First-principles data

O vacancy with 2 La substituting for 2 neighboring Hf near the a-HfO2/a-SiO2 interface, 5.5 Å deep in a-HfO2, measured from interface 1 / HISS (remark: one site in one model; includes a wider rearrangement of the stack; the same calculation in HSE06 missed its lab check) / trap energy ET − EV for the 0/-1 transition, with respect to the a-HfO2 valence band 5.25 eV